CdNaAgSnSe4 in C2, at 2 GPa by DFT (r2SCAN) (remark: doubtful) => reciprocal of the direction-averaged inverse hole effective mass 0.690 mₑ
ScGa3O6 in R-3, at the lattice parameters of ScIn3O6 by DFT (PBE) => reciprocal of the direction-averaged inverse hole effective mass 1.058 mₑ
Sr2HgB2O6 in R-3m, at the lattice parameters of Ba2HgB2O6 by DFT (r2SCAN) (remark: doubtful) => reciprocal of the direction-averaged inverse hole effective mass 1.501 mₑ
Li2SeO4 in Cmcm by DFT (PBE) => reciprocal of the direction-averaged inverse hole effective mass 2.353 mₑ
W2Mo2STe7 in Pm, uniaxial strain ε = +1% along [100] by rev-vdW-DF2 => reciprocal of the direction-averaged inverse hole effective mass 2.056 mₑ, strain energy Es 0.910 meV atom⁻¹, axial stress under uniaxial loading (tensile positive) 1.233 GPa
B3N2P in Imm2, +1.6% strain along [100], no Poisson relaxation by DFT (r2SCAN) (remark: doubtful) => reciprocal of the direction-averaged inverse hole effective mass 0.385 mₑ
WO3 in Cmcm by revPBE (remark: doubtful) => reciprocal of the direction-averaged inverse hole effective mass 1.633 mₑ
CdSnO3 in R32, +3% equibiaxial strain in (11-20) by DFT (PBE) (remark: doubtful: the gap is so narrow that the bands may be inverted) => reciprocal of the direction-averaged inverse hole effective mass 1.443 mₑ
Pb2InNbO6 in P4/mmm by DFT (PBEsol) (remark: doubtful) => reciprocal of the direction-averaged inverse hole effective mass 0.669 mₑ
ordered Mg0.5Hg0.5Se in Pm, +1% (001) biaxial strain, out-of-plane dimension fixed by DFT (PBEsol) => reciprocal of the direction-averaged inverse hole effective mass 0.458 mₑ, strain energy Es 1.806 meV atom⁻¹, ⟨σ∥⟩ (tension positive) 1.064 GPa
GeTeO4 in Cmmm by DFT (PBEsol) => reciprocal of the direction-averaged inverse hole effective mass 0.552 mₑ, arithmetic mean of the Voigt and Reuss shear moduli 76.60 GPa, VRH Young's modulus 202.1 GPa
BAlP2 in P3m1 by rev-vdW-DF2 => reciprocal of the direction-averaged inverse hole effective mass 0.415 mₑ
β-Si3N4, uniaxial strain ε = -1.5% along [0001] by DFT (PBE) => reciprocal of the direction-averaged inverse hole effective mass 1.076 mₑ
Tl6SiGeF14 in Cmmm, +1.2% biaxial strain in the (100) plane by DFT (r2SCAN) (remark: doubtful) => reciprocal of the direction-averaged inverse hole effective mass 1.191 mₑ
beta-SiC by rev-vdW-DF2 => reciprocal of the direction-averaged inverse hole effective mass 0.498 mₑ; vs observed: hole mass = 0.45 m_e (3C)
ZrOS in I-4m2 by r2SCAN+rVV10 => reciprocal of the direction-averaged inverse hole effective mass 0.795 mₑ
PbTiO3 in R3m by DFT (PBE) => reciprocal of the direction-averaged inverse hole effective mass 0.581 mₑ
AgBr in Fm-3m, at the lattice parameters of AgCl by DFT (PBE) => reciprocal of the direction-averaged inverse hole effective mass 0.483 mₑ; vs observed: unstrained AgBr (Fm-3m): hole mass = 1.1 m_e (polaron mass, cyclotron resonance)
Sc2SeTe2, sheet by DFT (PBE) => reciprocal of the direction-averaged inverse hole effective mass 0.191 mₑ
InS, sheet, uniaxial strain εyy = +1.5%, y in-plane and ⊥ shortest lattice vector by DFT (LDA) (remark: doubtful) => reciprocal of the direction-averaged inverse hole effective mass 3.200 mₑ
TiRuO3 in R3c, P = 5 GPa by GLLB-SC => reciprocal of the direction-averaged inverse hole effective mass 1.257 mₑ
MgSn3O4 in P4mm by PBE+D3(BJ) => reciprocal of the direction-averaged inverse hole effective mass 1.079 mₑ
SrZrO2Te in P4/mmm by DFT (PBEsol) (remark: doubtful) => reciprocal of the direction-averaged inverse hole effective mass 1.763 mₑ
aragonite CaCO3 by DFT (LDA) (remark: doubtful) => reciprocal of the direction-averaged inverse hole effective mass 1.465 mₑ
SnPbSSe in Pm, uniaxial strain ε = -2.25% along [010] by TPSS (remark: doubtful: the k-points may have missed a band edge, or a crossing of bands) => reciprocal of the direction-averaged inverse hole effective mass 0.501 mₑ
ordered Ga0.2Sc0.8N in I4/m by WC => reciprocal of the direction-averaged inverse hole effective mass 0.391 mₑ
Sc2AlN3 in Immm, on the lattice of Sc2GaN3 by DFT (PBE) => reciprocal of the direction-averaged inverse hole effective mass 0.406 mₑ
HfNF in F-43m by DFT (PBE) (remark: doubtful) => reciprocal of the direction-averaged inverse hole effective mass 1.335 mₑ
Zn5HgSTe5 in Cm by GLLB-SC => reciprocal of the direction-averaged inverse hole effective mass 0.240 mₑ
ordered AlSe0.5S0.5 in P-6m2 by PBE+D3(BJ) => reciprocal of the direction-averaged inverse hole effective mass 0.513 mₑ, arithmetic mean of the Voigt and Reuss shear moduli 19.74 GPa, VRH Young's modulus 49.18 GPa, elastic stiffness coefficient c11 101.8 GPa, elastic stiffness coefficient c12 27.51 GPa
CsSnClIBr in P4/mmm, +2.4% uniaxial strain along [100], other dimensions held by DFT (PBE) => reciprocal of the direction-averaged inverse hole effective mass 0.070 mₑ, axial stress under uniaxial loading (tensile positive) 0.837 GPa
BaSrMg4Bi4 in P-3m1 by DFT (PBE) => reciprocal of the direction-averaged inverse hole effective mass 0.086 mₑ